DFT results

optB86b-vdW on r2SCAN geometries predicts that interstitial Al in CoSi2 (Fm-3m) (remark: not checked against measurements) has a solution energy of Al relative to bulk Al of 1.12 eV.

r2SCAN-D4//ωB97X-D3(BJ) predicts that the product complex of the gas-phase reaction HfCpCl3 + Si(CH3)(OSiH3)3 → Hf(CH3)Cl3 + Si(OSiH3)3(cyclo[CHCHCHCHCH]) (singlet; second reactant: a molecular model of a methyl; surface modeled: a low-k organosilicate) (remark: not checked against measurements) has an enthalpy at 298 K with respect to the infinitely separated reactants of 136.4 kJ mol⁻¹.

HSE06 on r2SCAN geometries gives an O atom (bonded to 2 In and 2 Zn; to 2 In and 1 Zn without the defect; 3.62 Å from the defect) at an O vacancy holding one H (charge -1; as H on metal; the missing O was bonded to 1 In and 2 Ga; nearest metals Zn at 1.7 Å, In at 1.8 Å, In at 2.3 Å, In at 2.4 Å and Ga at 3.5 Å) in amorphous 4:1:1 indium-gallium-zinc oxide (remark: such values missed their lab check; a learned potential made the glass; metals trap two of the electrons, and in HSE06 such forms are almost never as stable as charge +1) a ¹⁷O C_Q of 4.17 MHz.

rev-vdW-DF2 gives pseudomorphic Ni on fcc Co(110) (remark: the same calculation in r2SCAN+rVV10 missed its lab check on wetting) a formation energy per atom of monolayer 1 relative to the unstrained bulk metal (negative = wetting) of -0.13 eV, a formation energy per atom of monolayer 2 relative to the unstrained bulk metal of 0.01 eV, a formation energy per atom of monolayer 3 relative to the unstrained bulk metal of 0.00 eV, a change in surface energy on adding the first monolayer, relative to the bulk metal of -0.24 J/m^2 and an energy per film atom to move the first monolayer from on top of the substrate to just below its top layer of 0.12 eV.

r2SCAN-D4//ωB97X-D3(BJ) predicts that the removal of PF3 from gaseous Pd(PF3)2 to leave Pd(PF3) (remark: not checked against measurements) has a BDE at 0 K of 1.47 eV.

optB88-vdW//rev-vdW-DF2 predicts that the reaction CH3CH2CH2* → CH3CH2CH* + H* on Si/Ti-terminated C54-TiSi2(131) (axes a < b < c) (remark: the same calculation in rev-vdW-DF2 missed its lab check) has a reaction barrier measured from the adsorbed reactant of 0.78 eV.

r2SCAN+rVV10 predicts that the reaction O-SiH(NMe2)2* → O-SiH(NMeCH2)* + HNMe2 (hydrogen transfer between ligands; following O-H* + SiH(NMe2)3 → O-SiH(NMe2)2* + HNMe2; the grafted Si is bonded to one O of the surface) on α-cristobalite SiO2(101) with 4.9 Q3 silanols (single Si-OH) per nm² (1.63 nm² cell) (remark: not checked against measurements; other bonds change too) has a reaction energy including product desorption of 2.62 eV, a reaction energy with products still adsorbed of 1.42 eV and an energy needed to release the adsorbed product into the gas phase of 1.20 eV.

HSE06 gives (Sc, Ta)-codoped t-Hf0.5Zr0.5O2 (P42/nmc) with dopants on 6.25% and 6.25% of cation sites, respectively (stress-free, one quasi-random Hf14Zr14Sc2Ta2O64 cell) (remark: not checked against measurements) a shortest pseudocubic lattice parameter of 5.060 Å, a pseudocubic lattice parameter bpc, with apc ≤ bpc ≤ cpc of 5.062 Å and a max(apc, bpc, cpc) of 5.195 Å.

harmonic transition-state theory on rev-vdW-DF2 predicts that the loss of one H atom from adsorbed CH3CH to the Mo(111) surface, leaving CH2CH* and H* (remark: this method missed its lab check on barriers) has a log10 kf(200 °C) in s⁻¹ of 10.7, a log10 kf(300 °C) in s⁻¹ of 10.9, a log10 kf(400 °C) in s⁻¹ of 11.1 and a lg(k_rev/s⁻¹) at 300 °C, site-normalised, unit coverages of 7.0.

TASK on r2SCAN+rVV10 geometries gives 2H-WSe2 (P63/mmc) with Nb on 3.12% of the W sites (5.0×10²⁰ cm⁻³) (bulk layered crystal, periodic array of neutral dopants, at the undoped r2SCAN+rVV10 lattice, no spin-orbit coupling) (remark: not checked against measurements; the sampled k-points may miss some valleys) a distance of EF below the VB edge of 0.234 eV and an E_CBM − EF of 1.591 eV.

LDA predicts that Ruddlesden-Popper Ca3Hf2O7 ((001) film at 0% biaxial strain, space group Cmc21) (remark: not checked against measurements) has a calculated band-gap energy of 4.39 eV.

r2SCAN ΔSCF on HSE06 geometries predicts that an O atom (bonded to 1 C at 1.40 Å, 1 Ga at 2.02 Å and 1 Al at 2.03 Å; bonded to the added C; 0.2 Å into the amorphous InGaZnO4 from the interface) at C on O's site with added H (charge +4; spin moment 1 μB; 0.4 Å into the amorphous InGaZnO4 from the interface) in a stack of amorphous InGaZnO4 with an amorphous Al2O3 overlayer (remark: atoms' shifts narrowly missed their lab check; one small model of the interface; the mean of any spin-split line; includes a wider rearrangement of the stack; atoms move off their sites; a lower structure may be missing) has an O 1s core-level shift relative to the same atom in the defect-free structure of 1.72 eV.